Computed values

Q: What does r2SCAN give for a CdV4O11(011) slab [Cmcm, no. 63]?
A: The E_surf is 0.41 J/m².

Q: What does r2SCAN+rVV10 give for a CsRu(CN)3(100) slab [I-43m, no. 217]?
A: The E_surf is 0.71 J/m².

Q: What does r2SCAN give for a Li5Al10Nb3V2N20(10-2) slab [P21, no. 4] (remark: may be polar)?
A: The E_surf is 1.76 J/m².

Task: estimate the r2SCAN result for a Sr2OBr2(110) slab [Ibam, no. 72].
Answer: E_surf 0.35 J/m²

Q: What does r2SCAN+rVV10 give for the (100) surface of LiBiO2 [P21/c]?
A: The E_surf is 0.22 J/m².

Q: What does r2SCAN+rVV10 give for a Zn2AsI(211) slab [I-42d, no. 122]?
A: The E_surf is 0.55 J/m².

Task: estimate the r2SCAN result for a double perovskite strontium aluminum niobate(311) slab (remark: may be polar).
Answer: E_surf 2.37 J/m²

Q: What does r2SCAN give for the (11-20) surface of Ga6ON5 [P3m1]?
A: The E_surf is 1.78 J/m².

Task: estimate the r2SCAN result for a Sr4Ti3Nb2O15(01-12) slab [R-3m, no. 166] (remark: may be polar).
Answer: E_surf 1.56 J/m²

Task: estimate the r2SCAN+rVV10 result for the (11-26) surface of TiSnCl6 [R3] (remark: perhaps lowered by a distortion).
Answer: E_surf 0.39 J/m²

Task: estimate the r2SCAN result for the (010) surface of KCaCdAlS4 [Pc].
Answer: E_surf 0.44 J/m²

Q: What does r2SCAN give for a Hf2BiS(10-12) slab [P63/mmc, no. 194]?
A: The E_surf is 0.93 J/m².

Task: estimate the r2SCAN result for a Ni2RhIr2(017) slab [Immm, no. 71].
Answer: E_surf 2.36 J/m²

Task: estimate the r2SCAN result for an ordered BaSn1.5Ge1.5(20-21) slab [P-6m2, no. 187].
Answer: E_surf 0.43 J/m²

Q: What does r2SCAN give for a Sr2Si5N8(001) slab [Pmn21, no. 31] (remark: may be polar)?
A: The E_surf is 2.21 J/m².

Q: What does r2SCAN+rVV10 give for a ReAsSe(100) slab [Pmn21, no. 31]?
A: The E_surf is 1.25 J/m².

Q: What does r2SCAN give for a pyrite-type SiN2(100) slab?
A: The E_surf is 2.50 J/m².

Task: estimate the r2SCAN result for the (210) surface of PdCdAs [F-43m] (remark: perhaps lowered by a distortion).
Answer: E_surf 0.62 J/m²

Q: What does r2SCAN give for the (100) surface of RbAg2Au3 [Cmmm]?
A: The E_surf is 0.71 J/m².

Q: What does r2SCAN+rVV10 give for a Se8S(110) slab [C2, no. 5]?
A: The E_surf is 0.20 J/m².

Q: What does r2SCAN+U give for a copper(I) vanadate(112) slab [I-42m, no. 121]?
A: The E_surf is 0.48 J/m².

Q: What does r2SCAN give for the (105) surface of V2Mo [I4/mmm]?
A: The E_surf is 2.92 J/m².

Task: estimate the r2SCAN+rVV10 result for a ZnGe4Te5(01-13) slab [P3m1, no. 156].
Answer: E_surf 0.43 J/m²

Task: estimate the r2SCAN result for a CaAu4Zn2(321) slab [I4/mmm, no. 139].
Answer: E_surf 0.87 J/m²

Task: estimate the r2SCAN result for a Nb3W(015) slab [Immm, no. 71].
Answer: E_surf 2.74 J/m²

Q: What does r2SCAN give for a TlGdTi2O6(001) slab [Pmc21, no. 26]?
A: The E_surf is 0.71 J/m².

Q: What does r2SCAN+rVV10 give for a ScZr3Te4(01-11) slab [P-3m1, no. 164]?
A: The E_surf is 0.99 J/m².

Task: estimate the r2SCAN+rVV10 result for a MgInSbTe(01-15) slab [R3m, no. 160] (remark: may be polar).
Answer: E_surf 0.65 J/m²

Task: estimate the r2SCAN+rVV10 result for a Cs3H2I(11-21) slab [P-3m1, no. 164].
Answer: E_surf 0.23 J/m²

Q: What does r2SCAN give for a TiNb2C3(110) slab [I4/mmm, no. 139]?
A: The E_surf is 1.65 J/m².

Task: estimate the r2SCAN result for a TiPdPb(110) slab [I-4c2, no. 120].
Answer: E_surf 1.04 J/m²

Task: estimate the r2SCAN result for an orthorhombic zinc monoantimonide(100) slab [Pbca, no. 61].
Answer: E_surf 0.42 J/m²